DFT results

According to WC, Ta₆C₅ (C2/m) (using the Mo₆C₅ cell parameters) has a density of states within about 0.4 eV of the Fermi level of 0.291 states/eV per atom.
At the TPSS level, Li5PS4Cl2 (Amm2) (+1.5% uniaxial strain along [010]) shows a calculated smallest direct gap of 3.121 eV.